Computed values

When NiSb(PO4)2 (P21/m, #11) is calculated with r2SCAN+U, the stiffness matrix element C44 is 38.9 GPa, the stiffness matrix element C55 is 45.0 GPa, the stiffness matrix element C66 is 39.5 GPa, the stiffness matrix element C15 is -7.4 GPa, the stiffness matrix element C25 is 15.7 GPa and the stiffness matrix element C35 is -1.3 GPa. When Sr2InGe (P21/m) is calculated with r2SCAN meta-GGA, the stiffness matrix element C44 is 32.6 GPa, the stiffness matrix element C55 is 19.8 GPa, the stiffness matrix element C66 is 27.5 GPa, the stiffness matrix element C15 is -1.9 GPa, the stiffness matrix element C25 is 1.0 GPa and the stiffness matrix element C35 is 2.0 GPa. We ran r2SCAN meta-GGA on Ti4N3 (C2/m, #12) and found that its average Bader volume of Ti is 10.3 Å3 and its average Bader volume of N is 11.3 Å3. We ran r2SCAN+U on SrCr2SnO6 (R3, #146) and found that its ∂Eg/∂p is -15.2 meV/GPa, its calculated volumetric deformation potential of the energy gap is 2.54 eV, its logarithmic derivative of the magnetic moment with respect to volume is 0.21 and its inverse volume compressibility is 168 GPa. When Ca4FeGa3O10 (P21/c) is calculated with r2SCAN+U, the Vzz(Fe) is 7.16 ×10²¹ V/m² and the electric field gradient asymmetry η at the iron nucleus is 0.38. When Hf4C2S (R-3m, #166) is calculated with r2SCAN meta-GGA, the inverse volume compressibility is 165 GPa. When Eu3InO (Pm-3m) is calculated with r2SCAN+rVV10, the lightness in the CIE L*a*b* color space is 73, the CIE 1976 a* coordinate is -6, the b* coordinate in CIELAB colour space is 3 and the CIELAB chroma C* is 7. We ran r2SCAN meta-GGA on Ti4Ta2Au3C3 (C2/c, #15) and found that its D(EF) with spin-orbit interaction is 0.38 per eV per atom. When Zr6Co16Si7 (Fm-3m) is calculated with r2SCAN meta-GGA, the ΔHf is -0.60 eV atom⁻¹. We ran r2SCAN+rVV10 on C16H10AgClN4O6 (P-1, #2) and found that its n-type DOS effective mass is 10 m_0, its Nc at room temperature is 8.4e+20 cm^-3, its energy of the next conduction band above the lowest one is 0.06 eV, its density of states effective mass of holes is 17 m_0, its effective density of states in the valence band at room temperature is 1.8e+21 cm^-3 and its energy separation ΔE to the next valence band is 0.24 eV. We ran r2SCAN+rVV10 on K6WAs4 (P63mc) and found that its avg. Bader charge (K) is 0.76 e, its avg. Bader charge (W) is 0.93 e and its avg. Bader charge (As) is -1.37 e. We ran r2SCAN meta-GGA on RhPtCu3 (C2/m, #12) and found that its Rh 4d projected DOS at the Fermi level (states/eV per Rh atom) is 1.56, its Pt 5d projected DOS at the Fermi level (states/eV per Pt atom) is 0.57 and its Cu 3d projected DOS at the Fermi level (states/eV per Cu atom) is 0.16. We ran r2SCAN meta-GGA on NbV2W3 (C2/m, #12) and found that its lightness in the CIE L*a*b* color space is 80, its CIE 1976 a* coordinate is 1, its b* coordinate in CIELAB colour space is 1 and its CIELAB chroma C* is 2. When Hf10Ga6C (P-31m, #162) is calculated with r2SCAN meta-GGA, the Hf 5d projected DOS at the Fermi level (states/eV per Hf atom) is 0.91, the Ga 4s projected DOS at the Fermi level (states/eV per Ga atom) is 0.008, the Ga 4p projected DOS at the Fermi level (states/eV per Ga atom) is 0.16 and the C 2p projected DOS at the Fermi level (states/eV per C atom) is 0.13. We ran r2SCAN meta-GGA on CaNi4As2 (P42/mnm, #136) and found that its average volume per atom is 13.9 A^3/atom. We ran r2SCAN meta-GGA on ZrCu2Al2 (I4/mmm, #139) and found that its Re(ε) at 633 nm is 0.36 and its optical dielectric constant (imaginary part, 633 nm) is 22. When Ti3V5O16 (Cm, #8) is calculated with r2SCAN+U, the CBM effective mass is 5.30 m_0. We ran HSE06 hybrid DFT on PbGe(BO3)2 (R-3, #148) and found that its calculated energy gap is 5.44 eV. When Sc3Rh2In3 (P-62m, #189) is calculated with r2SCAN meta-GGA, the lightness in the CIE L*a*b* color space is 77, the CIE 1976 a* coordinate is 1, the b* coordinate in CIELAB colour space is 4 and the CIELAB chroma C* is 4. We ran r2SCAN+U on Ra2FePaO6 (Fm-3m) and found that its highest nuclear quadrupole resonance frequency of oxygen is 0.369 MHz. We ran r2SCAN meta-GGA on Ir3Ga7 (Im-3m, #229) and found that its G is 44.3 GPa, its modulus of elasticity in tension is 120 GPa, its Poisson's ratio (μ) is 0.35, its density ρ is 10.5 g/cc, its inverse volume compressibility is 133 GPa and its universal anisotropy index A^U is 0.20. We ran r2SCAN+rVV10 on TlAc2AgS4 (Cmcm, #63) and found that its avg. Bader charge (Tl) is 0.67 e, its avg. Bader charge (Ag) is 0.27 e, its avg. Bader charge (Ac) is 2.05 e and its avg. Bader charge (S) is -1.26 e. We ran r2SCAN meta-GGA on Na3LiBi2O6 (C2/m, #12) and found that its me* along b is 1.5 m_0 and its mn* at 20° to the bc-plane normal is 3.4 m_0. We ran r2SCAN meta-GGA on Y2CO (R-3m) and found that its Re(ε) at 633 nm is 6.8 and its optical dielectric constant (imaginary part, 633 nm) is 6.4. When Nb2Cr3Ir (P63/mmc, #194) is calculated with r2SCAN meta-GGA, the Drude plasma energy ħΩ_p is 1.47 eV, the rms band velocity at the Fermi level is 1.34 ×10⁵ m/s, the figure of merit ρ0λ is 33.0 ×10⁻¹⁶ Ω m², the ħω_p,min is 1.43 eV, the Drude plasma energy (maximum over directions) is 1.50 eV and the figure of merit ρλ along the optimal transport axis is 32.2 ×10⁻¹⁶ Ω m². We ran HSE06 hybrid DFT on C4H6S3 (P21/c, #14) and found that its calculated energy gap is 3.33 eV. We ran r2SCAN meta-GGA on Mg3ZnIn12 (P4/mmm, #123) and found that its average volume per atom is 24.1 A^3/atom. When TiTaB2 (Amm2) is calculated with r2SCAN meta-GGA, the imaginary part of the dielectric constant due to interband transitions at 0.5 eV is 14, the imaginary part of the dielectric constant due to interband transitions at 0.75 eV is 14, the imaginary part of the dielectric constant due to interband transitions at 1 eV is 16, the imaginary part of the dielectric constant due to interband transitions at 1.25 eV is 17, the imaginary part of the dielectric constant due to interband transitions at 1.5 eV is 17 and the imaginary part of the dielectric constant due to interband transitions at 2 eV is 19. We ran r2SCAN meta-GGA on Ba2Pt4Sn3Ge (P-4m2, #115) and found that its avg. Bader charge (Ba) is 1.31 e, its avg. Bader charge (Pt) is -1.12 e, its avg. Bader charge (Sn) is 0.56 e and its avg. Bader charge (Ge) is 0.18 e. When YNiRhGa2 (P4/nmm, #129) is calculated with r2SCAN meta-GGA, the imaginary part of the dielectric constant due to interband transitions at 3 eV is 9.5 and the imaginary part of the dielectric constant due to interband transitions at 5 eV is 6.6. We ran r2SCAN+rVV10 shifted to the HSE06 gap on NBrCl (P-1, #2) and found that its index of refraction at 26° to the a-axis for a wavelength of 589 nm is 1.54, its index of refraction at 589 nm for light polarized almost perpendicular to the ac-plane is 2.09 and its refractive index (589 nm, 33° from c) is 2.56. When ScAuAl (P-62m) is calculated with r2SCAN meta-GGA, the Sc 3d projected DOS at the Fermi level (states/eV per Sc atom) is 0.60, the Au 5d projected DOS at the Fermi level (states/eV per Au atom) is 0.062 and the Al 3p projected DOS at the Fermi level (states/eV per Al atom) is 0.33.